According to r²SCAN-D4//PBE0-D3(BJ), the gas-phase reaction CH3NHCCH → CH3NCCH + H (remark: not checked against measurements) has a molar reaction enthalpy at 298 K of 314.0 kJ/mol.

According to ωB97M-V/SMD//B3LYP-D4, the aqueous cleavage of the Ge-Si bond of GeH2(SiH3)-SiH3 (a cluster model of SiGe) by H2F3⁻ (3 further explicit waters, etchant at 1 mol/L, direct path with no adduct) (remark: this method missed its lab check; ωB97M-V's barriers for Ge and SiGe are far above those from measured etch rates) has a maximum Gibbs energy rise from the reactants or any minimum to a later transition state at 25 °C of 168.8 kJ/mol, a decadic logarithm of the Eyring–Polanyi rate per bond in s⁻¹ at 25 °C with etchant at 1 mol dm⁻³ of -16.8 and a common logarithm of the per-bond second-order rate constant k$_{2}$ in L mol⁻¹ s⁻¹ (Eyring theory, 25 °C, infinite dilution) of -16.8.

At the HSE06 on r²SCAN+rVV10 geometries level, a free-standing (001) slab of monoclinic (P21/c) ZrO$_{2}$ with 8 cation layers (pristine surface) (remark: not checked against measurements; the k-mesh can miss a band edge) shows a VBM depth below the mean vacuum level of the two faces of 8.03 eV, a mean of the top- and bottom-surface EAs of 3.00 eV and a calculated band gap (counting any surface states) of 5.03 eV.

At the PBEsol on HSE06 geometries level, C on Si's site next to Ge on Si's site in α-quartz SiO2 (P3221) (charge +1, spin 1/2, about C1 symmetry, nucleus: Si with 4 O at 1.61 to 1.62 Å, 4.17 Å from the atom with the most spin) (remark: the isotropic part lacks core polarization) shows a ²⁹Si Fermi contact term of 1.54 MHz and a ²⁹Si anisotropic HFCC A$_{aniso}$ (A∥ = A$_{iso}$ + 2A_aniso) of -0.18 MHz.

According to one-shot HSE06 on r²SCAN+rVV10 orbitals and geometries, a free-standing (001) film of 12 cation layers cut from polar orthorhombic (Pca21) HfO2 (polar axis c, with 2 H2O taken up on each face and 1 × (H⁺ taken off on the positive face and H⁺ added on the negative face) per 26 Å² cell) (remark: not checked against measurements) has an E$_{surf}$ (mean of both faces, relative to the crystal and free H2O at 0 K) of -0.08 J/m2, an E − E$_{ref}$ (ref.: bulk monoclinic P21/c with isolated H$_{2}$O at 0 K) of 61.0 meV per cation and an E(parent bulk) − E(monoclinic P21/c bulk) of 71.9 meV per cation.

At the rev-vdW-DF2 level, an ordered monolayer of the carboxylic acid C13H26O2 (R-COOH → RCOO* + ½ H2, R = dodecyl) on bare Mo(110) substrate (coverage 4.09 molecules nm⁻², 2 per surface cell) (remark: a carboxylate has bent over, and binds through its carbon too) shows a n(gauche) for the tail bonds of 0 per cell, an average number of bonds anchoring the adsorbate to the surface of 6 per molecule, a mean bond length between adsorbate O and surface Mo of 2.18 Å and a mean bond length between adsorbate C and surface Mo of 2.43 Å.

At the PBEsol + non-self-consistent spin-orbit coupling on rescaled r²SCAN geometries level, a free-standing 0.49 nm diameter [110] nanowire of RhAl (Pm-3m) (6 atoms per repeat, as Al3Rh3) shows a Fermi-level density of states D(E$_{F}$) after broadening (E$_{F}$ lying in the energy gap) of 0.0669 states/(eV atom).

According to LAK on r²SCAN geometries, an O atom (bonded to 2 Ga and 1 Zn; 2.87 Å from the defect) at an O vacancy holding one H (charge -1; as H on metal; the missing O was bonded to 2 Ga and 2 Zn; nearest metals Zn at 1.9 Å, Ga at 2.1 Å, Ga at 2.1 Å, Zn at 2.2 Å and Zn at 3.2 Å) in amorphous gallium-zinc oxide (1:1 Ga:Zn) (remark: such values missed their lab check; a learned potential made the glass; metals trap two of the electrons, and in HSE06 such forms are almost never as stable as charge +1) has a nuclear quadrupole coupling constant C_Q of ¹⁷O of 5.59 MHz.

According to r²SCAN with HSE06 band edges, silicon substituting for arsenic ($\mathrm{Si_{As}}$) in zinc-blende aluminum arsenide (F$\bar{4}$3m, #216) (best-case growth conditions for incorporation, μ_Si = 0 eV and μ_As = -1.25 eV with the elemental standard states as zero) (remark: not checked against measurements) has an E$_{f}$(q = 0, E$_{F}$ = E$_{VBM}$) of 1.29 eV, an E$_{f}$(q = -1, E$_{F}$ = E$_{VBM}$) of 1.86 eV and a formation energy for E$_{F}$ in the middle of the band gap of 0.82 eV.

According to ωB97M-V//r²SCAN+rVV10, HF on GaN(10$\bar{1}$0) with full NH$_{2}$ coverage of the top Ga atoms and full H coverage of the top N atoms (one per atom) (coverage 1.01 per nm², reacted: split into F (unbound) and H (on N), 1 F-H bond opened) (remark: not checked against measurements; other products may be lower) has a reactive adsorption energy relative to the gas-phase molecule (negative = exothermic) of -0.99 eV.

According to RPBE//rev-vdW-DF2, the surface reaction NH(ads) → H(ads) + N(ads) on Si-terminated t-WSi$_{2}$(112), t = tetragonal (remark: the surface itself rearranges) has an energy barrier for the surface reaction from the adsorbed initial state of 1.27 eV.

At the PBEsol + Landauer transport level, interstitial O at the asymmetric 31° grain boundary (-5 -3 4)/(-3 2 1) in θ-CuAl2 (site ranked 1 of 88 from the most stable by a learned potential, 0.91 solute atoms per nm²) (remark: the same calculation in r2SCAN missed its lab check on pure metals' clean boundaries) shows an increase in resistance-area product over the clean boundary of 0.070 fΩ m², a resistance-area product of 1.00 fΩ m², an average electron reflection coefficient, incident from the ($\bar{5}$ $\bar{3}$ 4) grain of 50.3 %, an average electron reflection coefficient, incident from the ($\bar{3}$ 2 1) grain of 48.7 % and a G/A (Landauer) of 0.4944 ×10¹⁵ S/m².

At the HSE06 on r²SCAN geometries level, an O atom (bonded to 3 In at 2.10 to 2.15 Å) in amorphous indium gallium zinc oxide with an atomic ratio of In:Ga:Zn = 5:1:3 (pristine structure from quench run 1) (remark: such values missed their lab check; a learned potential made the glass) shows a nuclear quadrupole coupling constant C_Q of ¹⁷O of 3.93 MHz.

According to LAK on r²SCAN geometries, an In atom (neighbours O at 2.06, 2.07, 2.13, 2.14 and 2.24 Å; nearest metal In at 3.18 Å; 4.23 Å from the defect) at an O vacancy (charge +1; the missing O was bonded to 2 In and 1 Zn; nearest metals In at 1.5 Å, In at 2.5 Å, Zn at 2.7 Å, Ga at 3.2 Å and In at 3.5 Å) in amorphous indium gallium zinc oxide with an atomic ratio of In:Ga:Zn = 3:1:1 (remark: not checked against measurements; a learned potential made the glass; the isotropic part lacks core polarization; this form is never the stable one in HSE06) has a ¹¹⁵In isotropic hyperfine coupling constant of 20.9 MHz, a smallest-magnitude eigenvalue of the In-115 hyperfine matrix of 20.5 MHz, an intermediate-magnitude principal value of the ¹¹⁵In hyperfine tensor of 20.6 MHz and a largest-magnitude principal value of the ¹¹⁵In hyperfine tensor of 21.7 MHz.

At the B3LYP-D4/C-PCM with no outer waters level, the dication [Sb(OH)(H$_{2}$O)$_{4}$]²⁺ in water (distorted square-based pyramidal, singlet spin state) shows an antimony–hydroxide bond length of 1.979 Å, a d$_{min}$(Sb–OH2) of 2.337 Å and a Sb–H2O bond length (max) of 2.360 Å.

At the r²SCAN+rVV10 level, the reaction OH(surface) + HBr(g) → Br(surface) + H2O(g) on hydroxylated (010) face of beta-Ga$_{2}$O$_{3}$, originally bearing 5.8 terminal and 5.8 bridging OH per square nanometer, of which 11.6 per square nanometer are replaced by bromine (cell area 1.37 nm²) (remark: not checked against measurements; a rebuilt layer, which a real surface needn't reach) shows a mean energy change of the reaction on going from zero to this coverage of -0.05 eV and a mean energy of reaction for raising the coverage from 8.7 per nm² to this value of 0.43 eV.

At the r2SCAN level, planar-constrained hexagonal h-AlN with 50% of the cations replaced by Sc (epitaxially strained to the (0001) plane of the wurtzite phase at +2% biaxial strain, single Al$_{24}$Sc$_{24}$N$_{48}$ SQS) (remark: not checked against measurements) shows a relative energy (wurtzite film = 0) of 28.8 meV per formula unit.

At the ωB97X-D3(BJ) level, the reactant complex of the gas-phase silylation Cu(iPr-amd) + SiH4 → Cu(SiH3) + HiPr-amd (singlet; HiPr-amd: N,N'-diisopropylacetamidine, iPr-amd: N,N'-diisopropylacetamidinate) shows a hydrogen–nitrogen distance for the bond that the reaction forms of 3.26 Å and a Mayer bond order of the new H–N bond made by the reaction of 0.00.

At the r2SCAN level, near-interfacial nitrogen vacancy in the Si$_{3}$N$_{4}$/Si(001) system (0.1 Å deep in Si, measured from interface 1) (remark: one site in one model; shallow levels aren't counted) shows a stable charge state at the Si VBM of 1 e and a thermodynamically stable charge state for E$_{F}$ at the Si CBM of -1 e.

According to r2SCAN, an O atom (bonded to 2 Ga and 1 Zn at 1.79 to 1.95 Å) in amorphous indium gallium zinc oxide with an atomic ratio of In:Ga:Zn = 3:2:1 (pristine structure from quench run 1) (remark: such values missed their lab check; a learned potential made the glass) has a nuclear quadrupole coupling constant C_Q of ¹⁷O of 4.02 MHz and a quadrupole asymmetry parameter η of 0.84.

At the r²SCAN+rVV10 level, Hf$_{0.5}$Zr$_{0.5}$O$_{2}$ (polar orthorhombic Pca2₁) doped with Lu on 6.25% of the cation sublattice and charge-balanced by vacancies on 1.56% of O sites (unstressed, disorder represented by a single Hf$_{15}$Zr$_{15}$Lu$_{2}$O$_{63}$ quasirandom cell) (remark: not checked against measurements) shows a mean optical dielectric constant of 4.83.

At the transition-state theory on RPBE//r²SCAN+rVV10 level, the reaction Pb (adatom) + Ge (top layer) → Pb (top layer) + Ge (adatom) (an adatom's exchange into the top layer) on clean Ge-terminated Si(001)-(2×1) (surface supercell of 2.36 nm²) (remark: not checked against measurements; a spin crossing wasn't calculated; a structure isn't fully relaxed; its electronic state is in doubt) shows a log10 k (k in s⁻¹) at 400 °C of 3.7, a log10 k (k in s⁻¹) at 600 °C of 5.9, a log10 k (k in s⁻¹) at 800 °C of 7.2 and a log10 k (k in s⁻¹) at 1000 °C of 8.2.

According to ωB97M-V//ωB97X-D3(BJ), the gas-phase formation of In(HCOO)(CH$_{3}$)$_{2}$ and CH$_{4}$ from In(CH$_{3}$)$_{3}$ and HCOOH by protonolysis has a ΔH of reaction at 298 K of -161.7 kJ/mol, a molar Gibbs energy change on reaction at 100 °C and a pressure of 1 bar of -146.6 kJ/mol, a molar Gibbs energy change on reaction at 200 °C and a pressure of 1 bar of -142.7 kJ/mol, a molar Gibbs energy change on reaction at 300 °C and a pressure of 1 bar of -138.7 kJ/mol and a molar Gibbs energy change on reaction at 400 °C and a pressure of 1 bar of -134.7 kJ/mol.

According to rev-vdW-DF2, solid Co(cod)(C5H5) (molecular crystal in the P21/c structure, primitive cell of 4 formula units) (remark: this method missed its lab check on differences between like compounds; probably too high, as the crystal has no thermal expansion or disorder; a very soft mode may overstate the entropy and pressure) has a ΔS$_{sub}$(298 K, 1 bar) of 210 J/(mol K).

According to DD-PBE0 on HSE06 geometries, the vacancy-magnesium pair ($\mathrm{V_{Zn}}$–$\mathrm{Mg_{Zn}}$) in B4 zinc oxide (charge -1, spin 1/2, about Cs symmetry, nucleus: O with 3 Zn at 2.00 to 2.01 Å, with the most spin) has a ¹⁷O isotropic hyperfine coupling constant of -53.0 MHz, an A$_{dip}$(¹⁷O) (A∥ = A$_{iso}$ + 2A_dip) of -123 MHz, an electric quadrupole interaction constant eQV_zz/h of O-17 of -12.7 MHz and a Voronoi spin population of the atom of 0.836 electrons.

According to HSE06, cobalt substituting for silicon ($\mathrm{Co_{Si}}$) in 4H-silicon carbide (P6$_{3}$mc, #186) (polytype 4H, Si h-site, defect charge -2, spin 2S = 3) (remark: from a small supercell, whose images affect the defect strongly) has a Co–C distance to the 3 nearest C neighbors of 2.00 Å, a Co–C bond-stretching stiffness for each of the 3 C atoms closest to Co of 7.9 eV/Å², a separation between cobalt and its 4th closest neighboring carbon atom of 2.02 Å and a Co–C stretching force constant for the 4th nearest C atom of 7.5 eV/Å².

At the rev-vdW-DF2 with HSE06 band edges level, Se on As's site in zinc-blende GaAs (F-43m) (with the pure elements as reservoirs) (remark: not checked against measurements) shows a formation energy for E$_{F}$ in the middle of the band gap of -0.09 eV and a preferred defect charge q with the electron chemical potential at mid-gap of 1 e.

At the PBEsol on HSE06 geometries level, a nitrogen–boron divacancy ($\mathrm{V_{N}}$–$\mathrm{V_{B}}$) in h-boron nitride (at the measured lattice, charge -1, spin 1/2, about C2v symmetry, nucleus: N with 3 B at 1.43 to 1.47 Å, 2.49 Å from the atom with the most spin, mean of 2 alike) shows a ¹⁴N isotropic hyperfine coupling constant of 7.29 MHz, a ¹⁴N dipolar HFCC A$_{dip}$ (A∥ = A$_{iso}$ + 2A_dip) of 1.23 MHz, a ¹⁴N nuclear quadrupole coupling constant of -0.14 MHz and a Voronoi spin population of the atom of 0.019 electrons.

According to ωB97X-D3(BJ), gaseous Ti(O)H⁺ (singlet, cation of: hydridooxotitanium) has a zero point energy (ZPE) of 0.233 eV.

At the r2SCAN level, the nitrogen-germanium pair ($\mathrm{N_{i}}$–$\mathrm{Ge_{Si}}$) in c-silicon (charge 0, Cs symmetry, atom: the defect's N, with 3 Si as neighbours) (remark: further local modes may be missing) shows a largest eigenvalue of the on-site force-constant matrix (all other atoms held fixed) of 32.1 eV/Å², an on-site IFC (intermediate axis, other atoms fixed) of 23.8 eV/Å² and an on-site force constant along the softest direction (all other atoms fixed) of 3.73 eV/Å².

According to r²SCAN ΔSCF on r²SCAN+rVV10 geometries, a Zn atom (bonded to 2 C, and to 2 Al of the surface) of intact adsorbed ZnMe2 on pristine NiAl (110) facet (surface coverage 1.08 nm⁻²) (remark: its lab check passed, but had no case like this; its calibration, in a metal, may not carry over; at best metastable, as a reacted form is lower) has an E$_{B}$(Zn 2p3/2) (E$_{F}$ = 0, calibrated to one experimental line) of 1021.19 eV.

According to r²SCAN+rVV10, a free-standing (100) film of 6 cation layers cut from polar orthorhombic (Pca21) HfO2 (polar axis c, 1×2 cell, bare, doped with 2 Gd for Hf and 1 O vacancy per 51 Å² cell, dopants in the outermost cation layer) (remark: not checked against measurements; the doped film is only metastable) has a dissolution energy of bixbyite Gd$_{2}$O$_{3}$ with displaced host cations forming monoclinic HfO$_{2}$ of -0.018 eV per Gd and a change in E$_{vac}$(dopant side) − E$_{vac}$(far side) due to doping of -1.00 eV.